Computed values

DFT (r2SCAN) predicts that Ni8PtB2 (C2/m) has a net spin moment of 0.06 μB/atom. r2SCAN+U predicts that CrO(SO₄) (Pnma, No. 62) has a net spin moment of 0.00 μB/atom. DFT (r2SCAN) predicts that La₆Zn₅In (Cmmm, No. 65) has a net spin moment of 0.00 μB/atom. DFT (r2SCAN) gives Ti₂FeCo (P4/mmm, No. 123) a net spin moment of 0.24 μB/atom. DFT (r2SCAN) predicts that Ba₇Nb₃O₁₅ (P1, No. 1) has a net spin moment of 0.04 μB/atom. DFT (r2SCAN) predicts that Ba₂Cu₂AlF₁₂ (P1̄, No. 2) has a net spin moment of 0.00 μB/atom. DFT (r2SCAN) gives CaBe2Ge2-type ThCo₂P₂ a net spin moment of 0.00 μB/atom. DFT (r2SCAN) gives RbKRuF6 (P312) a net spin moment of 0.22 μB/atom. r2SCAN+U predicts that Mg₂MnF₆ (P3̄1m, No. 162) has a net spin moment of 0.00 μB/atom. DFT (r2SCAN) predicts that CsAgF₃ (I4/mmm, No. 139) has a net spin moment of 0.00 μB/atom. DFT (r2SCAN) gives BaLa₃In₂ (Pm, No. 6) a net spin moment of 0.16 μB/atom. DFT (r2SCAN) predicts that LaY2Ag3 (P4/mmm) has a net spin moment of 0.03 μB/atom. DFT (r2SCAN) gives Y₂FeGa₆ (Fm3̄m, No. 225) a net spin moment of 0.25 μB/atom. DFT (r2SCAN) predicts that Ba₂AcRhO₆ (C2/m, No. 12) has a net spin moment of 0.20 μB/atom. DFT (r2SCAN) predicts that Mn₃Fe₅ (Cmmm, No. 65) has a net spin moment of 1.98 μB/atom. r2SCAN+rVV10 gives Gd₂NBr₃ (P1̄, No. 2) a net spin moment of 0.00 μB/atom.